Formula & Space group & Functional & Result \\
\hline
Br$_{6}$GaIn$_{2}$La & R3 & r2SCAN+rVV10 & splitting of the top two valence bands 0.17 eV \\
Ba$_{5}$SnTe$_{6}$ & C2/m & r2SCAN+rVV10 shifted to the HSE06 gap & theoretical absorption onset relative to the band gap 0.30 eV; photon energy hν at the 10 per micron onset of direct absorption 3.07 eV; direct optical absorption coefficient α at λ = 589 nm 0.00 per μm; photovoltaic efficiency limit of a 0.5 μm film from direct optical transitions 9.1 % \\
Bi$_{2}$SnSr$_{2}$ & Immm & r2SCAN+rVV10 & rigidity modulus 22.4 GPa; Young's modulus 56.5 GPa; Poisson's ratio 0.26; crystal density 6.92 g/cm3; incompressibility K 39.5 GPa; universal elastic anisotropy (A$_{U}$) 0.61 \\
Ge$_{2}$In$_{3}$MnSc$_{3}$ & P-62m & r2SCAN with spin–orbit coupling & MAE/V 0.26 MJ/m³; magnetocrystalline anisotropy energy 0.29 meV per magnetic atom \\